First-principles data

(000-1) face of 4H-SiC with one H on each top C atom, after adsorbing 12.2 O atoms per nm², reaction 1/2 O2(g) → O(surface), simulation cell with a 0.98 nm² cross-section parallel to the surface / rev-vdW-DF2//r²SCAN+rVV10 (remark: r2SCAN+rVV10 missed its lab check on metals; a rebuilt layer, which a real surface needn't reach; on the hexagonally stacked one of this polytype's two terraces) / mean reaction energy (from zero up to this coverage): -3.13 eV / mean reaction energy (from 6.1 per nm² up to this coverage): -3.91 eV
pristine Cu2O(111), C atom (in C11H19O2; bonded to H and 2 C) of reacted 2,2,6,6-tetramethyl-3,5-heptanedione (enol) (split into C11H19O2 (on Cu) and H (on O)), surface concentration Γ = 0.81 nm⁻² / r²SCAN+rVV10 (remark: another termination may be more stable; the surface is metastable, as it has a lower form; includes a rearrangement of the slab; other products may be lower) / bond length C-H: 1.08 Å / shortest bond length C-C: 1.40 Å / longest bond length C-C: 1.41 Å / height above the adsorbate-free surface's top heavy atom: 2.8 Å
gaseous HfCpBr3, name: tribromo(cyclopentadienyl)hafnium / G0W0@ωB97X-D3(BJ)//ωB97X-D3(BJ) (remark: not checked against measurements) / binding energy of occupied level 13 (counted from the highest, with levels of like energy grouped): 23.2 eV / binding energy of occupied level 14 (counted from the highest, with levels of like energy grouped): 23.6 eV / binding energy of occupied level 15 (counted from the highest, with levels of like energy grouped): 28.1 eV
the reaction SiFN(CH3)2* → SiN(CH3)2* + F* on Si/Ti-terminated C54-TiSi2(131) (axes a < b < c) / RPBE//rev-vdW-DF2 / activation barrier from the adsorbed reactant: 0.09 eV
gaseous AlCl(NCO), name: chloro(isocyanato)aluminium / binary-encounter-Bethe (BEB) theory on G0W0 levels//ωB97X-D3(BJ) (remark: not checked against measurements) / total electron-impact ionization cross section at 10 eV: 0.105 Å² / total electron-impact ionization cross section at 12 eV: 0.383 Å² / total electron-impact ionization cross section at 15 eV: 1.61 Å² / total electron-impact ionization cross section at 20 eV: 4.01 Å² / total electron-impact ionization cross section at 30 eV: 7.41 Å² / total electron-impact ionization cross section at 50 eV: 10.2 Å²
zinc-blende ZnS in F-43m, Ag on Zn's site / DD-RSH-CAM (remark: a charge may not be stable; a lower state may be missing; a further charge may be stable; this method missed its lab check) / highest stable charge: 1 e / lowest stable charge: -1 e
alpha-quartz SiO2 in P3221, F on O's site next to Mg on Si's site, net spin 0 μB at charge +1 and 1 μB at charge 0 / HISS (remark: it has rearranged away from the named sites; a lower electronic state was found; such values missed their lab check) / vertical emission energy if radiative (electron capture at charge +1): 0.99 eV / vertical photoionization energy (hole release from charge +1): 7.98 eV
In-Ga-Zn oxide (amorphous, 1:2:1 metal atomic ratio), Ga atom (bonded to 4 O at 1.80 to 1.86 Å), defect-free, melt-quenched sample 8 / HSE06 on r²SCAN geometries (remark: such values missed their lab check; a learned potential made the glass) / quadrupole coupling C_Q of ⁷¹Ga: -14.8 MHz
aluminium nitride, Ga–vacancy complex (Ga_{Al}–V_{Al}), charge state -3 / r²SCAN (remark: such values missed their lab check, which had only other elements) / initial-state Al 2p binding-energy shift from the perfect crystal (mean over 4 atoms 2.7 Å from the defect's centre): -1.75 eV / initial-state Al 2p binding-energy shift from the perfect crystal (one atom 3.8 Å from the defect's centre): -1.48 eV / initial-state Al 2p binding-energy shift from the perfect crystal (one atom 4.0 Å from the defect's centre): -1.69 eV / initial-state Al 2p binding-energy shift from the perfect crystal (mean over 2 atoms 4.4 Å from the defect's centre): -1.47 eV
HfZrO4 in P-1, Ba on Hf's site, an ordered alloy / HSE (remark: this charge state isn't settled) / distance from the Ba atom to its nearest neighbour, O (charge +2): 2.36 Å / displacement of the Ba atom from the lattice site (charge +2): 0.83 Å / distance from the Ba atom to its nearest neighbour, O (charge +1): 2.37 Å / displacement of the Ba atom from the lattice site (charge +1): 0.58 Å / distance from the Ba atom to its nearest neighbour, O (charge 0): 2.36 Å / displacement of the Ba atom from the lattice site (charge 0): 0.62 Å
silicon carbodiimide nitride in Aea2, orthorhombic, Er replacing C / DD-RSH-CAM (remark: the carriers may be the host's own; this method missed its lab check on levels) / zero phonon line (hole capture at charge -1): 3.74 eV / relaxation energy (hole capture at charge -1): 1.26 eV / emission peak if radiative (hole capture at charge -1): 2.49 eV / emission width at 300 K (hole capture at charge -1): 0.75 eV
bixbyite scandium sesquioxide, Br replacing O / r²SCAN with HSE06 band edges (remark: the host's gap may be too narrow; this method missed its lab check) / transition level above valence band (+2/+1): 0.68 eV / transition level below conduction band (+2/+1): 5.01 eV
polar orthorhombic (Pca21) Hf0.5Zr0.5O2 with Se on 1.56% of the anion sites, stress-free, one quasi-random Hf16Zr16O63Se cell / LDA / mean static permittivity (at fixed strain): 23.3 / static permittivity along the long axis a (at fixed strain): 21.1 / static permittivity along b (at fixed strain): 25.5 / static permittivity along the polar axis c (at fixed strain): 23.5
protolytic elimination of HN(CH3)2 from SiH3N(CH3)2 + CH3C(O)OH to form SiH3OC(CH3)(O) in the gas phase / transition-state theory with Eckart tunneling on CCSD(T)//ωB97X-D3(BJ) (remark: the same calculation in ωB97M-V missed its lab check on rates; overstated, as the saddle lies below the reactants) / log10 of the rate constant in cm³ molecule⁻¹ s⁻¹ (100 °C, high-pressure limit): -12.7 / log10 of the rate constant in cm³ molecule⁻¹ s⁻¹ (200 °C, high-pressure limit): -13.2 / log10 of the rate constant in cm³ molecule⁻¹ s⁻¹ (300 °C, high-pressure limit): -13.6 / log10 of the rate constant in cm³ molecule⁻¹ s⁻¹ (400 °C, high-pressure limit): -13.8
Co atom inserted into amorphous Na2Si2O5, in the +1 charge state, mean over the most stable site of each cell / r²SCAN (remark: this method missed its lab check; a learned potential made the glass) / distance from Co to its nearest atom: 1.90 Å
Ga-Zn-O in the amorphous phase (Ga:Zn at. ratio 1:1), H atom (of a hydroxyl; nearest O at 0.986 and 1.75 Å; its O has Ga at 1.86 Å (which has 4 O), Zn at 1.97 Å (4 O)) at interstitial H (charge +1; as a hydroxyl; nearest metals Ga at 2.4 Å, Zn at 2.4 Å, Ga at 2.7 Å, Ga at 2.7 Å and Zn at 2.9 Å) / LAK on r²SCAN geometries (remark: such values missed their lab check, which had only other elements; a learned potential made the glass; includes a lasting rearrangement of the glass) / quadrupole coupling C_Q of ²H: 0.226 MHz / field-gradient asymmetry η: 0.12
baddeleyite (zirconium(IV) oxide), Ta–Y complex (Ta_{Zr}–Y_{Zr}), ground-state configuration in each charge state / HSE (remark: not checked against measurements) / relaxation volume (charge 0): 2.5 Å³ / slope of the formation energy with tensile biaxial strain in the (001) plane (charge 0): -31 meV/% / slope of the formation energy with tensile strain under uniaxial stress along [100] (charge 0): -15 meV/%
reaction in which H2SO5 oxidizes the Si-Si bond of the silicon model cluster Si(SiH3)2F-SiH3 in water, stepwise oxidation mechanism, with 3 additional explicit waters, etchant as a preformed complex at 1 M / ωB97M-V/C-PCM//B3LYP-D4 (remark: this method missed its lab check) / Gibbs energy of the reactant complex relative to the separated reactants (25 °C): 29.0 kJ/mol / Gibbs energy of the intermediate relative to the separated reactants (adduct, 25 °C): 108.7 kJ/mol / Gibbs energy of the second transition state relative to the separated reactants (Si-O forms, Si-Si breaks, O-O breaks and H transfer, 25 °C): 125.0 kJ/mol / Gibbs energy of the product complex relative to the separated reactants (25 °C): -497.5 kJ/mol
amorphous Ga-Zn oxide (Ga:Zn = 1:5), Zn atom (neighbours O at 1.91, 1.93, 2.01 and 2.01 Å; nearest metal Zn at 2.77 Å; 2.27 Å from the defect) at interstitial H (charge +1; as a hydroxyl; nearest metals Zn at 2.3 Å, Zn at 2.5 Å, Zn at 2.5 Å, Zn at 2.6 Å and Zn at 2.7 Å) / LAK on r²SCAN geometries (remark: such values missed their lab check; a learned potential made the glass) / quadrupole coupling C_Q of ⁶⁷Zn: 14.9 MHz / field-gradient asymmetry η: 0.73
gas-phase reaction [InMe2(OtBu)]2 → 2 InMe2(OtBu) / ωB97M-V//PBE0-D3(BJ) (remark: not checked against measurements) / Gibbs energy of reaction at 700 K and 1 bar: 74 kJ/mol
NiSi in Pnma, Os on Si's site, rich limits set by the pure elements or spontaneous vacancies, ignoring other compounds / r²SCAN (remark: not checked against measurements) / solution energy (Ni-rich, Os from bulk Os): 2.20 eV / solution energy (Si-rich, Os from bulk Os): 3.15 eV
Si DB backed by three C atoms near the 4H-SiC(11-20)/SiO2 interface, 0.8 Å into the 4H-SiC from interface 2, total charge -1, reaction: Si-H → H in one of that atom's back bonds / HSE (remark: one path at one site in one model; this method missed its lab check) / energy of the transition state relative to the neutral passivated site alone and an electron at the conduction edge of 4H-SiC: 3.70 eV / energy of the final state relative to the neutral passivated site alone and an electron at the conduction edge of 4H-SiC: 3.47 eV
clean Ru(0001), band of the torsion of CH3 bonded to three Ru (mixed with the rock of CH3 bonded to three Ru; 3 modes per cell) at the reacting site after the step AlMe2* → AlMe* + Me* (earlier: AlMe3 monomer dissociates at its bond to Me), cell covering 1.0 square nanometres / GGA-PBEsol (remark: not checked against measurements; one Me had left the Al atom beforehand, which the equation doesn't show; the product may have lower forms) / infrared intensity (per cell, field normal to the surface): 0.0 km/mol
Al2Ti in Cmmm, rearranged defect that began as C on Al's site, begun on the 2b Al site, with the a axis shorter than b / LAK + defect scattering theory (remark: not checked against measurements; a host atom left its site as it relaxed) / residual resistivity in the dilute limit (averaged over directions): 66.3 μΩ cm per at.%